Computed values

According to DFT (r2SCAN), As5Ga3In3P in R3, #146 (ε = +1% along [0001], all other strain components zero) has an energy relative to the unstrained cell of 0.862 meV/atom and a uniaxial stress, positive in tension of 1.261 GPa.
At the PET-OMat-S (machine-learned potential) level, Fe3Al in Fm-3m (+1.5% uniaxial strain along [110]) shows an energy relative to the unstrained cell of 0.735 meV/atom and a uniaxial stress, positive in tension of 1.399 GPa.
According to Stillinger-Weber (force field), Zn4HgSeTe4 in P1 (+0.8% biaxial strain in the (001) plane) has an energy relative to the unstrained cell of 0.905 meV/atom and a mean in-plane stress, positive in tension of 0.640 GPa.
According to PET-OMat-S (machine-learned potential), Ag8Cu in C2/m, #12 (biaxial ε_∥ = +1.5%, (100) plane) has an energy relative to the unstrained cell of 3.001 meV/atom and a mean in-plane stress, positive in tension of 1.826 GPa.
According to SevenNet-0 (machine-learned potential), AuCuPtSc in Pmmm, #47 (+2.25% (001) biaxial strain, out-of-plane dimension fixed) has an energy relative to the unstrained cell of 15.27 meV/atom and a mean in-plane stress, positive in tension of 6.312 GPa.
According to PET-OMAD-S (machine-learned potential), Ag3Cu4Rh in P2/m, #10 (biaxial ε_∥ = +0.8%, (001) plane) has an energy relative to the unstrained cell of 1.408 meV/atom and a mean in-plane stress, positive in tension of 2.017 GPa.
According to DFT (PBEsol), MgC2 (magnesium acetylide) in P4_2/mnm, #136 (biaxial ε_∥ = +1.5%, (110) plane) has an energy relative to the unstrained cell of 3.336 meV/atom and a mean in-plane stress, positive in tension of 2.804 GPa.
At the PET-OMAD-S (machine-learned potential) level, CaGa6Pt in P4/mmm, #123 (+1% (001) biaxial strain, out-of-plane dimension fixed) shows an energy relative to the unstrained cell of 1.663 meV/atom and a mean in-plane stress, positive in tension of 1.401 GPa.
At the rigid-ion Morse (force field) level, rock-salt cobalt(II) oxide in Fm-3m, #225 (+1.6% (110) biaxial strain, out-of-plane dimension fixed) (remark: not the ground state) shows an energy relative to the unstrained cell of 5.578 meV/atom and a mean in-plane stress, positive in tension of 5.627 GPa.
According to MACE-MPA-0 (machine-learned potential), Nb4WCr3N4 in Amm2 (-0.5% uniaxial strain along [100]) has an energy relative to the unstrained cell of 0.278 meV/atom and a uniaxial stress, positive in tension of -1.544 GPa.
According to EAM (force field), MoPdTaTi in P4mm, #99 (under +1.5% shear between [100] and [001]) has an energy relative to the unstrained cell of 1.093 meV/atom and a shear stress of 1.374 GPa.
According to DFT (PBEsol), Al2BIn2P5 in Cm, #8 (biaxial ε_∥ = +2.4%, (010) plane) has an energy relative to the unstrained cell of 12.83 meV/atom and a mean in-plane stress, positive in tension of 4.236 GPa.
According to rev-vdW-DF2, InSiTe3 in P-31m, #162 (+1% (0001) biaxial strain, out-of-plane dimension fixed) has an energy relative to the unstrained cell of 1.734 meV/atom and a mean in-plane stress, positive in tension of 0.914 GPa.
According to MACE-MPA-0 (machine-learned potential), Sc5C in R-3m (+1.5% shear strain between [11-20] and [1-100]) has an energy relative to the unstrained cell of 0.700 meV/atom and a shear stress of 0.704 GPa.
According to PET-OMat-S (machine-learned potential), O8SrTiV2 in P-3m1, #164 (biaxial ε_∥ = +3.6%, (11-20) plane) has an energy relative to the unstrained cell of 13.28 meV/atom and a mean in-plane stress, positive in tension of 3.770 GPa.
At the SevenNet-0 (machine-learned potential) level, MAX-phase InNZr2 (biaxial ε_∥ = +1.6%, (0001) plane) shows an energy relative to the unstrained cell of 2.865 meV/atom and a mean in-plane stress, positive in tension of 1.648 GPa.